When an O atom (bonded to 1 Ga and 3 Zn; 3.35 Å from the defect) at an O vacancy (charge +2; the missing O was bonded to 2 In and 1 Zn; nearest metals In at 2.2 Å, Zn at 2.5 Å, Ga at 2.9 Å, In at 3.4 Å and Zn at 3.5 Å) in a-InGaZnO4 (cooling rate 3 K/ps) is calculated with DFT (r2SCAN) (remark: such values missed their lab check; a learned potential made the glass), the ¹⁷O NMR quadrupolar coupling parameter C_Q is 2.93 MHz and the η (EFG) is 0.43.